compound & case & theory & remark & result \\
\hline
amorphous In-Ga oxide (In:Ga = 1:5) & O atom (neighbours Ga at 1.87 Å (which has 4 O), Ga at 1.93 Å (4 O), Ga at 1.95 Å (5 O); 2.26 Å from the defect) at an O vacancy (charge 0; the missing O was bonded to 1 In and 2 Ga; nearest metals Ga at 1.6 Å, Ga at 2.1 Å, In at 2.2 Å, Ga at 3.0 Å and Ga at 3.3 Å) & r2SCAN & not checked against measurements; a learned potential made the glass; with the core hole its sign may differ & initial-state O 1s binding-energy shift (relative to its element's mean in the defect-free film) 0.54 eV; initial-state O 1s binding-energy shift (relative to the same atom without the defect) 0.58 eV \\
amorphous indium gallium zinc oxide with an atomic ratio of In:Ga:Zn = 1:4:1 & O atom (bonded to 1 In, 2 Ga and 1 Zn; 2.96 Å from the defect) at an O vacancy holding one H (charge +1; as H on metal; the missing O was bonded to 1 In and 2 Ga; nearest metals Ga at 1.8 Å, Ga at 1.9 Å, In at 2.4 Å, Ga at 3.2 Å and Ga at 3.5 Å) & r2SCAN & not checked against measurements; a learned potential made the glass; without the cell's charged background, about 0.2 eV higher per unit of positive charge; with the core hole its sign may differ & initial-state O 1s binding-energy shift (relative to its element's mean in the defect-free film) 0.53 eV; initial-state O 1s binding-energy shift (relative to the same atom without the defect) 0.11 eV \\
amorphous indium zinc oxide with an atomic In:Zn ratio of 1:3 & O atom (bonded to 2 In and 2 Zn; 2.50 Å from the defect) at an O vacancy holding two H (charge +2; as one H on metal and a hydroxyl; the missing O was bonded to 3 In and 1 Zn; nearest metals Zn at 1.7 Å, In at 2.0 Å, In at 2.6 Å, In at 3.0 Å and In at 3.6 Å) & r2SCAN & not checked against measurements; a learned potential made the glass; without the cell's charged background, about 0.2 eV higher per unit of positive charge; with the core hole its sign may differ & initial-state O 1s binding-energy shift (relative to its element's mean in the defect-free film) 0.41 eV; initial-state O 1s binding-energy shift (relative to the same atom without the defect) 0.10 eV \\
amorphous In-Ga-Zn oxide (In:Ga:Zn = 1:1:4) & O atom (neighbours Zn at 1.89 Å (which has 4 O), Zn at 1.94 Å (4 O), Zn at 1.95 Å (4 O)), defect-free, quenched sample 6 & r2SCAN & not checked against measurements; a learned potential made the glass & initial-state O 1s binding-energy shift (relative to its element's mean in the defect-free film) -0.46 eV \\
amorphous gallium zinc oxide with an atomic Ga:Zn ratio of 1:5 & O atom (bonded to 1 Ga and 2 Zn; 3.76 Å from the defect) at an O vacancy (charge +2; the missing O was bonded to 4 Zn; nearest metals Zn at 1.9 Å, Zn at 2.0 Å, Zn at 2.3 Å, Zn at 2.4 Å and Ga at 2.9 Å) & r2SCAN & not checked against measurements; a learned potential made the glass; without the cell's charged background, about 0.2 eV higher per unit of positive charge; with the core hole its sign may differ & initial-state O 1s binding-energy shift (relative to its element's mean in the defect-free film) -0.34 eV; initial-state O 1s binding-energy shift (relative to the same atom without the defect) 0.01 eV \\
amorphous In-Ga-Zn oxide (In:Ga:Zn = 5:1:6) & O atom (bonded to 2 In and 2 Zn; 3.46 Å from the defect) at an O vacancy holding one H (charge +1; as H on metal; the missing O was bonded to 1 In and 2 Zn; nearest metals Zn at 1.9 Å, Zn at 2.0 Å, In at 2.3 Å, Zn at 2.8 Å and Zn at 3.1 Å) & r2SCAN & not checked against measurements; a learned potential made the glass; includes a lasting rearrangement of the glass; without the cell's charged background, about 0.2 eV higher per unit of positive charge; with the core hole its sign may differ & initial-state O 1s binding-energy shift (relative to its element's mean in the defect-free film) -0.20 eV; initial-state O 1s binding-energy shift (relative to the same atom without the defect) -0.24 eV \\
amorphous indium gallium zinc oxide with an atomic ratio of In:Ga:Zn = 1:3:6 & O atom (bonded to 2 Ga and 1 Zn; 3.61 Å from the defect) at interstitial H (charge +1; as a hydroxyl; nearest metals Zn at 2.5 Å, Ga at 2.7 Å, In at 2.8 Å, Zn at 3.0 Å and Zn at 3.1 Å) & r2SCAN & not checked against measurements; a learned potential made the glass; without the cell's charged background, about 0.2 eV higher per unit of positive charge; with the core hole its sign may differ & initial-state O 1s binding-energy shift (relative to its element's mean in the defect-free film) 0.17 eV; initial-state O 1s binding-energy shift (relative to the same atom without the defect) -0.07 eV \\
amorphous In-Ga oxide (In:Ga = 1:2) & O atom (bonded to 2 In and 2 Ga; 3.74 Å from the defect) at an O vacancy (charge +2; the missing O was bonded to 3 In and 1 Ga; nearest metals In at 2.3 Å, In at 2.3 Å, Ga at 2.5 Å, In at 2.9 Å and Ga at 3.6 Å) & r2SCAN & not checked against measurements; a learned potential made the glass; includes a lasting rearrangement of the glass; without the cell's charged background, about 0.2 eV higher per unit of positive charge; with the core hole its sign may differ & initial-state O 1s binding-energy shift (relative to its element's mean in the defect-free film) 0.61 eV; initial-state O 1s binding-energy shift (relative to the same atom without the defect) 0.23 eV \\
amorphous indium gallium zinc oxide with an atomic ratio of In:Ga:Zn = 5:1:3 & O atom (bonded to 2 In and 2 Zn; to 2 In and 1 Zn without the defect; 2.51 Å from the defect) at an O vacancy holding two H (charge 0; as two H on metals; the missing O was bonded to 2 In and 2 Zn; nearest metals In at 2.1 Å, Zn at 2.3 Å, In at 2.4 Å, Zn at 2.6 Å and Zn at 3.7 Å) & r2SCAN & not checked against measurements; a learned potential made the glass; with the core hole its sign may differ & initial-state O 1s binding-energy shift (relative to its element's mean in the defect-free film) -0.15 eV; initial-state O 1s binding-energy shift (relative to the same atom without the defect) -0.12 eV \\
amorphous indium gallium zinc oxide with an atomic ratio of In:Ga:Zn = 2:3:1 & O atom (bonded to 2 In and 2 Ga; 2.97 Å from the defect) at interstitial H (charge +1; as a hydroxyl; nearest metals Ga at 2.4 Å, Ga at 2.5 Å, Ga at 3.2 Å, Ga at 3.2 Å and In at 3.5 Å) & r2SCAN & not checked against measurements; a learned potential made the glass; includes a lasting rearrangement of the glass; without the cell's charged background, about 0.2 eV higher per unit of positive charge; with the core hole its sign may differ & initial-state O 1s binding-energy shift (relative to its element's mean in the defect-free film) -0.03 eV; initial-state O 1s binding-energy shift (relative to the same atom without the defect) 0.11 eV \\
amorphous indium gallium zinc oxide with an atomic ratio of In:Ga:Zn = 10:1:1 & O atom (bonded to 4 In; 3.94 Å from the defect) at an O vacancy holding one H (charge -1; as H on metal; the missing O was bonded to 4 In; nearest metals In at 2.0 Å, In at 2.4 Å, Zn at 2.6 Å, In at 2.8 Å and In at 2.8 Å) & r2SCAN & not checked against measurements; a learned potential made the glass; it may ionize in a larger cell; metals trap two of the electrons, and in HSE06 such forms are almost never as stable as charge +1; includes a lasting rearrangement of the glass; without the cell's charged background, about 0.2 eV higher per unit of positive charge; with the core hole its sign may differ & initial-state O 1s binding-energy shift (relative to its element's mean in the defect-free film) 0.21 eV; initial-state O 1s binding-energy shift (relative to the same atom without the defect) 0.13 eV \\
amorphous In-Ga oxide (In:Ga = 2:1) & O atom (bonded to 2 In and 1 Ga; 2.90 Å from the defect) at interstitial H (charge -1; as a hydroxyl; nearest metals In at 2.1 Å, In at 2.4 Å, In at 2.4 Å, In at 2.7 Å and In at 2.8 Å) & r2SCAN & not checked against measurements; a learned potential made the glass; the structure isn't a minimum in HSE06; it may ionize in a larger cell; metals trap two of the electrons, and in HSE06 such forms are almost never as stable as charge +1; without the cell's charged background, about 0.2 eV higher per unit of positive charge; with the core hole its sign may differ & initial-state O 1s binding-energy shift (relative to its element's mean in the defect-free film) -0.24 eV; initial-state O 1s binding-energy shift (relative to the same atom without the defect) 0.15 eV \\
amorphous In-Ga-Zn oxide (In:Ga:Zn = 3:1:1) & O atom (bonded to 2 In, 1 Ga and 1 Zn; 3.60 Å from the defect) at an O vacancy (charge +2; the missing O was bonded to 1 In and 2 Ga; nearest metals Ga at 2.1 Å, Ga at 2.2 Å, In at 2.8 Å, In at 3.4 Å and In at 3.5 Å) & r2SCAN & not checked against measurements; a learned potential made the glass; without the cell's charged background, about 0.2 eV higher per unit of positive charge; with the core hole its sign may differ & initial-state O 1s binding-energy shift (relative to its element's mean in the defect-free film) -0.15 eV; initial-state O 1s binding-energy shift (relative to the same atom without the defect) 0.18 eV \\
amorphous In-Ga-Zn oxide (In:Ga:Zn = 3:2:1) & O atom (bonded to 1 Ga and 2 Zn; 3.56 Å from the defect) at interstitial H (charge -1; as H on metal; nearest metals In at 1.8 Å, In at 1.9 Å, Zn at 3.0 Å, In at 3.2 Å and Ga at 3.2 Å) & r2SCAN & not checked against measurements; a learned potential made the glass; usually not the lowest form at this charge; includes a lasting rearrangement of the glass; without the cell's charged background, about 0.2 eV higher per unit of positive charge; with the core hole its sign may differ & initial-state O 1s binding-energy shift (relative to its element's mean in the defect-free film) -0.04 eV; initial-state O 1s binding-energy shift (relative to the same atom without the defect) -0.06 eV \\
amorphous indium zinc oxide with an atomic In:Zn ratio of 2:1 & O atom (bonded to 4 In; 3.91 Å from the defect) at an O vacancy holding two H (charge +2; as one H on metal and a hydroxyl; the missing O was bonded to 2 In and 2 Zn; nearest metals Zn at 2.2 Å, In at 2.2 Å, Zn at 2.3 Å, In at 2.6 Å and In at 2.9 Å) & r2SCAN & not checked against measurements; a learned potential made the glass; includes a lasting rearrangement of the glass; without the cell's charged background, about 0.2 eV higher per unit of positive charge; with the core hole its sign may differ & initial-state O 1s binding-energy shift (relative to its element's mean in the defect-free film) 0.58 eV; initial-state O 1s binding-energy shift (relative to the same atom without the defect) 0.05 eV \\
amorphous indium gallium zinc oxide with an atomic ratio of In:Ga:Zn = 2:1:3 & O atom (bonded to 1 Ga and 3 Zn; 3.45 Å from the defect) at interstitial H (charge -1; as a hydroxyl; nearest metals Zn at 2.5 Å, Ga at 2.7 Å, Zn at 2.7 Å, In at 2.9 Å and In at 2.9 Å) & r2SCAN & not checked against measurements; a learned potential made the glass; it may ionize in a larger cell; metals trap two of the electrons, and in HSE06 such forms are almost never as stable as charge +1; includes a lasting rearrangement of the glass; without the cell's charged background, about 0.2 eV higher per unit of positive charge; with the core hole its sign may differ & initial-state O 1s binding-energy shift (relative to its element's mean in the defect-free film) 0.50 eV; initial-state O 1s binding-energy shift (relative to the same atom without the defect) -0.01 eV \\
amorphous gallium zinc oxide with an atomic Ga:Zn ratio of 1:1 & O atom (bonded to 1 Ga and 3 Zn; 3.17 Å from the defect) at interstitial H (charge -1; as a hydroxyl; nearest metals Zn at 2.2 Å, Zn at 2.3 Å, Zn at 2.4 Å, Zn at 2.5 Å and Zn at 2.8 Å) & r2SCAN & not checked against measurements; a learned potential made the glass; metals trap two of the electrons; includes a lasting rearrangement of the glass; without the cell's charged background, about 0.2 eV higher per unit of positive charge; with the core hole its sign may differ & initial-state O 1s binding-energy shift (relative to its element's mean in the defect-free film) -0.17 eV; initial-state O 1s binding-energy shift (relative to the same atom without the defect) -0.09 eV \\
amorphous In2O3 & O atom (neighbours In at 2.06 Å (which has 5 O), In at 2.07 Å (5 O), In at 2.07 Å (6 O); 2.51 Å from the defect) at an O vacancy (charge 0; the missing O was bonded to 4 In; nearest metals In at 1.9 Å, In at 2.0 Å, In at 2.4 Å, In at 2.5 Å and In at 3.6 Å) & r2SCAN & not checked against measurements; a learned potential made the glass; it may ionize in a larger cell; with the core hole its sign may differ & initial-state O 1s binding-energy shift (relative to its element's mean in the defect-free film) -0.03 eV; initial-state O 1s binding-energy shift (relative to the same atom without the defect) 0.49 eV \\
amorphous indium zinc oxide with an atomic In:Zn ratio of 1:2 & O atom (bonded to 2 In and 2 Zn; 3.64 Å from the defect) at interstitial H (charge -1; as H on metal; nearest metals Zn at 1.6 Å, Zn at 1.7 Å, In at 2.8 Å, Zn at 2.8 Å and Zn at 3.3 Å) & r2SCAN & not checked against measurements; a learned potential made the glass; usually not the lowest form at this charge; without the cell's charged background, about 0.2 eV higher per unit of positive charge; with the core hole its sign may differ & initial-state O 1s binding-energy shift (relative to its element's mean in the defect-free film) -0.14 eV; initial-state O 1s binding-energy shift (relative to the same atom without the defect) -0.18 eV \\
amorphous gallium zinc oxide with an atomic Ga:Zn ratio of 5:1 & O atom (bonded to 2 Ga and 1 Zn; 3.32 Å from the defect) at an O vacancy (charge +2; the missing O was bonded to 3 Ga; nearest metals Ga at 1.8 Å, Ga at 2.4 Å, Ga at 2.6 Å, Ga at 2.9 Å and Ga at 3.3 Å) & r2SCAN & not checked against measurements; a learned potential made the glass; includes a lasting rearrangement of the glass; without the cell's charged background, about 0.2 eV higher per unit of positive charge; with the core hole its sign may differ & initial-state O 1s binding-energy shift (relative to its element's mean in the defect-free film) -0.27 eV; initial-state O 1s binding-energy shift (relative to the same atom without the defect) -0.08 eV \\
amorphous gallium zinc oxide with an atomic Ga:Zn ratio of 2:1 & O atom (bonded to 3 Ga; 2.81 Å from the defect) at an O vacancy holding one H (charge -1; as H on metal; the missing O was bonded to 2 Ga and 1 Zn; nearest metals Ga at 1.4 Å, Zn at 1.8 Å, Ga at 2.2 Å, Ga at 3.1 Å and Ga at 3.2 Å) & r2SCAN & not checked against measurements; a learned potential made the glass; metals trap two of the electrons; without the cell's charged background, about 0.2 eV higher per unit of positive charge; with the core hole its sign may differ & initial-state O 1s binding-energy shift (relative to its element's mean in the defect-free film) 1.04 eV; initial-state O 1s binding-energy shift (relative to the same atom without the defect) 0.13 eV \\
amorphous indium gallium oxide with an atomic In:Ga ratio of 1:1 & O atom (bonded to 2 In and 1 Ga; 3.84 Å from the defect) at an O vacancy holding two H (charge +2; as one H on metal and a hydroxyl; the missing O was bonded to 2 In and 2 Ga; nearest metals Ga at 2.0 Å, In at 2.3 Å, Ga at 2.3 Å, In at 3.0 Å and In at 3.3 Å) & r2SCAN & not checked against measurements; a learned potential made the glass; without the cell's charged background, about 0.2 eV higher per unit of positive charge; with the core hole its sign may differ & initial-state O 1s binding-energy shift (relative to its element's mean in the defect-free film) -0.50 eV; initial-state O 1s binding-energy shift (relative to the same atom without the defect) 0.06 eV \\
amorphous In-Ga-Zn oxide (In:Ga:Zn = 3:1:2) & O atom (bonded to 3 In and 1 Zn; 3.99 Å from the defect) at an O vacancy holding two H (charge +2; as one H on metal and a hydroxyl; the missing O was bonded to 1 In and 2 Zn; nearest metals Zn at 1.9 Å, Zn at 2.0 Å, In at 2.1 Å, In at 3.3 Å and Ga at 3.4 Å) & r2SCAN & not checked against measurements; a learned potential made the glass; without the cell's charged background, about 0.2 eV higher per unit of positive charge; with the core hole its sign may differ & initial-state O 1s binding-energy shift (relative to its element's mean in the defect-free film) 0.25 eV; initial-state O 1s binding-energy shift (relative to the same atom without the defect) 0.37 eV \\
amorphous indium zinc oxide with an atomic In:Zn ratio of 1:5 & O atom (bonded to 4 Zn; 2.90 Å from the defect) at an O vacancy holding two H (charge +2; as one H on metal and a hydroxyl; the missing O was bonded to 4 Zn; nearest metals Zn at 1.9 Å, Zn at 2.0 Å, Zn at 2.2 Å, Zn at 2.4 Å and Zn at 2.7 Å) & r2SCAN & not checked against measurements; a learned potential made the glass; without the cell's charged background, about 0.2 eV higher per unit of positive charge; with the core hole its sign may differ & initial-state O 1s binding-energy shift (relative to its element's mean in the defect-free film) 0.40 eV; initial-state O 1s binding-energy shift (relative to the same atom without the defect) -0.04 eV \\